Computed values

- Ag$_8$ScZn$_2$ [No. 12]: DFT-r2SCAN (remark: metallic, and in good metals electrons carry most of the heat) B/G ratio 3.49, speed of longitudinal sound waves 3.91 km/s, transverse sound velocity 1.78 km/s, average speed of sound 2.01 km/s, Θ$_D$ 233 K, lower limit of lattice thermal conductivity 0.63 W m⁻¹ K⁻¹
- C$_2$IrLa [No. 9]: DFT-r2SCAN wavelength of the dip in R(λ) 490 nm, dip reflectivity R$_{dip}$ 38 %